DFT results

bare W(110), W atom (in F4W; bonded to 4 F, and to W of the surface) of the adsorbed product of the step WF5* → WF4* + F* (earlier: WF6 dissociates at its bond to F), coverage 0.88 per nm² by PBEsol ΔSCF on r²SCAN+rVV10 geometries (remark: not checked against measurements; the product may have lower forms; less sure for a transition metal in a compound) -> core-level W 4f7/2 binding-energy shift (relative to W bonded to 6 F in gaseous WF6, after adding the adsorbate-free surface's work function) -7.46 eV
OH/4H-SiC(0001) (1 OH on every top-layer Si), W atom (in F5W; bonded to 5 F, and to O of the surface) of the adsorbed product of the step O-H* + WF6 → O-WF5* + HF, coverage 1.02 per nm² by r²SCAN ΔSCF on r²SCAN+rVV10 geometries (remark: not checked against measurements; an idealized termination; the product may have lower forms; less sure, as electrons probably drifted into a level that the hole pulls down; less sure for a transition metal in a compound) -> core-level W 4f7/2 binding-energy shift (relative to W bonded to 6 F in gaseous WF6) -4.13 eV, final-state (screening) part of the W 4f7/2 shift (relative to W bonded to 6 F in gaseous WF6) -2.85 eV
clean (111) surface of aluminum, W atom (bonded to 6 F, and to Al of the surface) of intact adsorbed WF6, coverage 0.91 per nm² by r²SCAN ΔSCF on r²SCAN+rVV10 geometries (remark: not checked against measurements; partly dissociated, with a bond stretched by over 18%; at best metastable, as a reacted form is lower; about the mean of a spin-split line; less sure for a transition metal in a compound) -> core-level W 4f7/2 binding-energy shift (relative to W bonded to 6 F in gaseous WF6, after adding the adsorbate-free surface's work function) -8.70 eV, initial-state part of the W 4f7/2 shift (relative to W bonded to 6 F in gaseous WF6, after adding the adsorbate-free surface's work function) -3.66 eV, final-state (screening) part of the W 4f7/2 shift (relative to W bonded to 6 F in gaseous WF6, after adding the adsorbate-free surface's work function) -5.04 eV